At the r2SCAN level, the point defect Mn_Al in luzonite Ga0.75Al0.25As (P-43m, cubic) (chemically ordered alloy) shows a Bader charge on Mn for defect charge state q = 0 of 0.94 e and a Bader charge on Mn for defect charge state q = -1 of 0.94 e.